Simulation summary

We ran r²SCAN ΔSCF on r²SCAN+rVV10 geometries on a surface As atom (bonded to 2 Ga and In, and to Ga of the adsorbate; 0.4 Å below the adsorbate-free surface's top heavy atom) beside reacted GaMe3 (split into C2H6Ga (on As) and CH3 (on Ga)) on clean In0.5Ga0.5As(110) (surface concentration Γ = 0.69 nm⁻²) (remark: its lab check passed, but had no case like this; the alloy is an ordered stand-in; its calibration, in a metal, may not carry over; other products may be lower) and found that its E_B(As 3d5/2) (adsorbate-free surface E_vac = 0, calibrated to one experimental line) is 45.68 eV.
When a surface As atom (bonded to H and 3 In; 0.4 Å below the adsorbate-free surface's top heavy atom) beside the adsorbed product of the step NH3 → NH2* + H* (NH3 dissociates at a bond to H) on clean InAs(110) (surface concentration Γ = 0.64 nm⁻²) is calculated with HSE06 ΔSCF on r²SCAN+rVV10 geometries (remark: its lab check passed, but had no case like this; its calibration, in a metal, may not carry over; the product may have lower forms), the E_B(As 3d5/2) (adsorbate-free surface E_vac = 0, calibrated to one experimental line) is 45.96 eV.
When a surface As atom (bonded to 3 Ga, and to Mg of the adsorbate; 0.2 Å below the adsorbate-free surface's top heavy atom) beside intact adsorbed MgCp2 on clean GaAs(110) (surface concentration Γ = 0.74 nm⁻²) is calculated with r²SCAN ΔSCF on r²SCAN+rVV10 geometries (remark: its lab check passed, but had no case like this; partly dissociated, with a bond stretched by over 18%; its calibration, in a metal, may not carry over), the E_B(As 3d5/2) (adsorbate-free surface E_vac = 0, calibrated to one experimental line) is 45.51 eV.